DFT results

With PET-OMat-S (machine-learned potential), we obtain for InPd₂Au (P3m1, #156) an elastic modulus C44 of 38.32 GPa, a Voigt-Reuss-Hill Poisson ratio ν_VRH of 0.399, a polycrystalline longitudinal sound velocity of 3.452 km s⁻¹, a shear sound speed (polycrystalline) of 1.414 km s⁻¹ and a Debye temperature (elastic) of 182.3 K. With DFT (PBEsol), we obtain for NbRuSi (F-43m) an elastic modulus C44 of 67.17 GPa, a Voigt-Reuss-Hill Poisson ratio ν_VRH of 0.373, a polycrystalline longitudinal sound velocity of 6.089 km s⁻¹, a shear sound speed (polycrystalline) of 2.740 km s⁻¹ and a Debye temperature (elastic) of 359.8 K. With PET-OMAD-S (machine-learned potential), we obtain for CuRuTa₂ (I4/mmm, #139) an elastic modulus C44 of 86.37 GPa and a Voigt-Reuss-Hill Poisson ratio ν_VRH of 0.378. Measurements on Rh (Fm-3m) find a C44 of 184 GPa (fcc, 300 K), a Poisson's ratio of 0.27, a longitudinal speed of sound of 6190 m/s, or 6.19 km/s (fcc, 293 K), a transverse speed of sound of 3465 m/s (polycrystal, 293 K) and a Debye temperature of 480 K (fcc). With DFT (PBEsol), we obtain for rhodium an elastic modulus C44 of 211.7 GPa, a Voigt-Reuss-Hill Poisson ratio ν_VRH of 0.253, a polycrystalline longitudinal sound velocity of 6.468 km s⁻¹, a shear sound speed (polycrystalline) of 3.718 km s⁻¹ and a Debye temperature (elastic) of 516.3 K.